{"formula": "In5N4Sb", "sg": "R3m, no. 160", "xc": "r2SCAN", "volume [Å³/atom]": 19.1}
{"formula": "AgHfSi2", "sg": "P4/nmm, no. 129", "case": "constrained to the HfCuSi2 lattice", "xc": "r2SCAN", "elastic constant C33 [GPa]": 256.7, "elastic constant C44 [GPa]": 110.3, "Poisson's ratio (Hill average)": 0.277, "longitudinal speed of sound in a polycrystal [km/s]": 5.886, "transverse speed of sound in a polycrystal [km/s]": 3.271, "elastic Debye temperature [K]": 439.2}
{"formula": "La6BiSbO6", "sg": "Cm", "xc": "PBEsol", "hole mass (harmonic mean over directions) [m_e]": 0.303}
{"formula": "Ba2CaTe3", "sg": "P-3m1", "xc": "TASK", "mean electron effective mass [m_e]": 0.39}